First-principles data

| compound | space group | method | remark | calculated electronic band gap [eV] |
|---|---|---|---|---|
| monoclinic AsGaP2Sb2 | Cm, No. 8 | r2SCAN+D3(BJ) | doubtful: the gap is so narrow that the bands may be crossed or inverted | 0.1 |
| rhombohedral Ga5InN6 | R3, No. 146 | HSE06@PBE | - | 2.3 |